Calculated properties

At the PBEsol (partly with r²SCAN force constants) + T-matrix and Boltzmann transport level, a F interstitial defect (F(i)) in zinc blende GeSi [#216] (ordered model, charge -1, no free-carrier scattering, 1e20 defects/cm³) (remark: the same calculation in r2SCAN missed its lab check on dopants that give free carriers; the real, disordered material conducts heat much less well) shows a lattice thermal conductivity at 300 K with defect scattering from force-constant changes only (defect mass neglected) of 77.6 W/m-K. At the r²SCAN + T-matrix and Boltzmann transport level, Li on Ga's site in ZnInGaO4 [R3m] (ordered model, charge -2, no free-carrier scattering, averaged over directions) (remark: this method missed its lab check on dopants that give free carriers; the defect's scattering is probably a little low; the real, disordered material conducts heat much less well) shows a κL at 300 K with 1 × 10¹⁷ defects/cm³ of 24.8 W/m-K, a lattice thermal conductivity (LTC) with 1 × 10^18 defects/cm^3 at T = 300 K of 24.7 W/m-K, a lattice thermal conductivity κl (300 K, 1e19 defects/cm³) of 24.2 W/m-K, a lattice thermal conductivity at 300 K for a defect concentration of 1 × 10²⁰ cm⁻³ of 21.0 W/m-K and a lattice thermal conductivity (LTC) with 1 × 10^21 defects/cm^3 at T = 300 K of 12.7 W/m-K. At the r²SCAN + T-matrix and Boltzmann transport level, Te incorporated on the As sublattice (TeAs) in InAs (charge +1, no free-carrier scattering) (remark: this method missed its lab check on dopants that give free carriers; the defect's scattering is probably a little low; the host's gap nearly or wholly closes in this functional) shows a κL at 300 K with 1 × 10¹⁷ defects/cm³ of 24.2 W/m-K, a lattice thermal conductivity (LTC) with 1 × 10^18 defects/cm^3 at T = 300 K of 24.0 W/m-K, a lattice thermal conductivity κl (300 K, 1e19 defects/cm³) of 22.9 W/m-K, a lattice thermal conductivity at 300 K for a defect concentration of 1 × 10²⁰ cm⁻³ of 17.5 W/m-K and a lattice thermal conductivity (LTC) with 1 × 10^21 defects/cm^3 at T = 300 K of 9.29 W/m-K. At the r²SCAN + T-matrix and Boltzmann transport level, an Al interstitial defect (Al(i)) in GaAs (charge +3, no free-carrier scattering, 1e20 defects/cm³) (remark: this method missed its lab check on dopants that give free carriers; the defect's scattering is probably a little low) shows a lattice thermal conductivity at 300 K with defect scattering from force-constant changes only (defect mass neglected) of 26.9 W/m-K. At the HSE06 (partly with r²SCAN force constants) + T-matrix and Boltzmann transport level, a Zn interstitial defect (Zn(i)) in GaN (charge +2, no free-carrier scattering, 1e20 defects/cm³, averaged over directions) (remark: the same calculation in r2SCAN missed its lab check on dopants that give free carriers; the defect's scattering is probably a little low) shows a lattice thermal conductivity κL at 300 K for a boundary mean free path of 20 nm of 14.2 W/m-K, a lattice thermal conductivity κL at 300 K for a boundary mean free path of 100 nm of 27.7 W/m-K and a lattice thermal conductivity κL at 300 K for a boundary mean free path of 1000 nm of 50.8 W/m-K. At the HSE06 (partly with r²SCAN force constants) + T-matrix and Boltzmann transport level, Ca incorporated on the Si sublattice (CaSi) in 4H-SiC (4H polytype, quasi-cubic (k) Si site, charge -2, no free-carrier scattering, 1e20 defects/cm³) (remark: the same calculation in r2SCAN missed its lab check on dopants that give free carriers; the defect's scattering is probably a little low; from a small supercell, whose images affect the defect strongly) shows a phonon thermal conductivity normal to the c-axis at 300 K of 202 W/m-K and a κph(300 K) along c of 172 W/m-K. According to PBEsol (partly with r²SCAN force constants) + T-matrix and Boltzmann transport, a H interstitial defect (H(i)) in rutile SnO2 (charge +1, no free-carrier scattering, averaged over directions) (remark: the same calculation in r2SCAN missed its lab check on dopants that give free carriers; the defect's scattering is probably a little low) has a κL at 300 K with 1 × 10¹⁷ defects/cm³ of 38.4 W/m-K, a lattice thermal conductivity (LTC) with 1 × 10^18 defects/cm^3 at T = 300 K of 38.3 W/m-K, a lattice thermal conductivity κl (300 K, 1e19 defects/cm³) of 37.8 W/m-K, a lattice thermal conductivity at 300 K for a defect concentration of 1 × 10²⁰ cm⁻³ of 33.8 W/m-K and a lattice thermal conductivity (LTC) with 1 × 10^21 defects/cm^3 at T = 300 K of 20.4 W/m-K. At the r²SCAN + T-matrix and Boltzmann transport level, substitutional Mg (MgGe) in Ge (charge -2, no free-carrier scattering, 1e20 defects/cm³) (remark: this method missed its lab check on dopants that give free carriers) shows a lattice thermal conductivity κL at 300 K for a boundary mean free path of 20 nm of 6.77 W/m-K, a lattice thermal conductivity κL at 300 K for a boundary mean free path of 100 nm of 12.7 W/m-K and a lattice thermal conductivity κL at 300 K for a boundary mean free path of 1000 nm of 20.6 W/m-K. According to HSE06 (partly with r²SCAN force constants) + T-matrix and Boltzmann transport, a Li interstitial defect (Li(i)) in β-Ga2O3 [#12] (charge +1, no free-carrier scattering, averaged over directions) (remark: the same calculation in r2SCAN missed its lab check on dopants that give free carriers; the defect's scattering is probably a little low) has a κL at 300 K with 1 × 10¹⁷ defects/cm³ of 16.2 W/m-K, a lattice thermal conductivity (LTC) with 1 × 10^18 defects/cm^3 at T = 300 K of 16.2 W/m-K, a lattice thermal conductivity κl (300 K, 1e19 defects/cm³) of 16.0 W/m-K, a lattice thermal conductivity at 300 K for a defect concentration of 1 × 10²⁰ cm⁻³ of 14.5 W/m-K and a lattice thermal conductivity (LTC) with 1 × 10^21 defects/cm^3 at T = 300 K of 9.64 W/m-K. At the r²SCAN + T-matrix and Boltzmann transport level, a Ti interstitial defect (Ti(i)) in cubic diamond (C) (neutral) (remark: this method missed its lab check) shows a κL at 300 K with 1 × 10¹⁷ defects/cm³ of 2320 W/m-K, a lattice thermal conductivity (LTC) with 1 × 10^18 defects/cm^3 at T = 300 K of 2120 W/m-K, a lattice thermal conductivity κl (300 K, 1e19 defects/cm³) of 1310 W/m-K and a lattice thermal conductivity at 300 K for a defect concentration of 1 × 10²⁰ cm⁻³ of 490 W/m-K. At the r²SCAN + T-matrix and Boltzmann transport level, Te on Si's site in diamond cubic Si [Fd-3m] (charge +2, no free-carrier scattering) (remark: this method missed its lab check on dopants that give free carriers) shows a κL at 300 K with 1 × 10¹⁷ defects/cm³ of 164 W/m-K, a lattice thermal conductivity (LTC) with 1 × 10^18 defects/cm^3 at T = 300 K of 157 W/m-K, a lattice thermal conductivity κl (300 K, 1e19 defects/cm³) of 129 W/m-K and a lattice thermal conductivity at 300 K for a defect concentration of 1 × 10²⁰ cm⁻³ of 69.1 W/m-K. At the HSE06 (partly with r²SCAN force constants) + T-matrix and Boltzmann transport level, interstitial F in MgO [Fm-3m] (charge -1, no free-carrier scattering, 1e20 defects/cm³) (remark: the same calculation in r2SCAN missed its lab check on dopants that give free carriers; the defect's scattering is probably a little low; may not be converged in the phonon mesh) shows a lattice thermal conductivity κL at 300 K for a boundary mean free path of 20 nm of 15.2 W/m-K, a lattice thermal conductivity κL at 300 K for a boundary mean free path of 100 nm of 22.4 W/m-K and a lattice thermal conductivity κL at 300 K for a boundary mean free path of 1000 nm of 28.4 W/m-K.